{"compound": "Ir6BiY17O36(210)", "space_group": "P1", "method": "r²SCAN", "remark": "may be polar", "γ_surf [J/m²]": 1.49}